CaZnTeO5 in C2/c, neutral Zn-on-Te antisite, 32-atom cell, from the pure elements by DFT (r2SCAN) => defect formation energy 6.74 eV
ordered Sc$_{0.125}$Ga$_{0.125}$Al$_{0.75}$N in Pm, No. 6, neutral nitrogen vacancy (site 4 of 8), 32-atom cell, from the pure elements by DFT (r2SCAN) => defect formation energy 4.84 eV
Ba$_{3}$OS$_{2}$ in P-3m1, No. 164, neutral sulfur self-interstitial, 24-atom cell, from the pure elements by hybrid DFT (HSE06) (remark: doubtful: it includes the strain energy of another functional's geometry) => defect formation energy 0.00 eV
ordered MoSe$_{1.5}$Te$_{0.5}$, neutral tellurium vacancy in a sheet, 36-atom cell, from the pure elements by DFT (r2SCAN) => defect formation energy 2.12 eV
La$_{3}$Sn$_{4}$Bi in I4/mcm, No. 140, neutral bismuth vacancy, 32-atom cell, from the pure elements by r2SCAN+rVV10 (remark: doubtful: it includes the strain energy of another functional's geometry) => defect formation energy 1.97 eV
ordered Ge$_{0.125}$Si$_{0.875}$ in Pmn2$_{1}$, No. 31, neutral silicon self-interstitial, 32-atom cell, Si-rich by DFT (PBEsol) => defect formation energy 3.13 eV
Ga4N3As in Pmn21, neutral Ga vacancy (site 2 of 4), 32-atom cell, from the pure elements by DFT (PBEsol) => defect formation energy 4.14 eV
TiSn$_{3}$S$_{8}$ in P3m1, No. 156, neutral sulfur vacancy (site 1 of 8), 48-atom cell, from the pure elements by DFT-LDA (remark: doubtful: it includes the strain energy of another functional's geometry) => defect formation energy 2.05 eV
Ca$_{2}$Zn$_{3}$InGa$_{4}$ in P-4m2, No. 115, neutral gallium-on-zinc antisite defect (8-fold site), 30-atom cell, from the pure elements by PET-OMAD-S (machine-learned potential) => defect formation energy 0.00 eV
NbTi$_{2}$C$_{3}$ in P-3m1, No. 164, neutral titanium vacancy, 24-atom cell, from the pure elements by DFT (r2SCAN) => defect formation energy 8.03 eV
Ni2VPO7 in Cm, neutral V-on-Ni antisite, 33-atom cell, from the pure elements by hybrid DFT (HSE06) => defect formation energy -3.19 eV
Sc2MoAl3 in R-3m, neutral Mo-on-Sc antisite, 24-atom cell, from the pure elements by DFT-LDA => defect formation energy 1.60 eV
Ge$_{3}$Si$_{4}$ in I-4m2, No. 119, neutral silicon vacancy (site 2 of 4), 28-atom cell, Ge-rich by DFT-LDA (remark: doubtful: it includes the strain energy of another functional's geometry) => defect formation energy 3.44 eV
Sr$_{3}$Ta$_{2}$TiO$_{9}$ in P-3m1, No. 164, neutral strontium vacancy (site 1 of 2), 45-atom cell, from the pure elements by DFT (r2SCAN) => defect formation energy 1.83 eV
La$_{5}$As$_{4}$Bi in I4/mmm, No. 139, neutral lanthanum vacancy (next to 5 As and 1 Bi), 30-atom cell, from the pure elements by DFT (PBEsol) => defect formation energy 5.18 eV
Y$_{2}$CoZn in P4/mmm, No. 123, neutral zinc vacancy, 32-atom cell, from the pure elements by DFT (r2SCAN) => defect formation energy 1.29 eV